Calculated properties

compound & symmetry & system & functional & remark & net spin moment of the cell [μB] \\
\hline
monoclinic ordered Ge2.5Sn0.5N4 & No. 6 & neutral missing N atom (v_N) (site 5 of 8), 28-atom cell & r2SCAN meta-GGA & doubtful & 1 \\